Computed values

Q: What does rSCAN give for Rh substituting for Si in ZrSiO4 (I41/amd) (25% Rh)?
A: The M_tot per cell is 1 μB and the maximum atom-resolved spin moment is 0.617 μB.

Q: What does DFT-LDA give for Bi₂AsS₂(010) (C2/m, monoclinic) (6.1 Å thin film)?
A: The electron affinity χ is 4.6 eV.